- LaCaSe₂ [No. 123], Vac(La)⁰ defect, 32-atom cell, from the pure elements: DFT (r2SCAN) ΔE_f 1.9 eV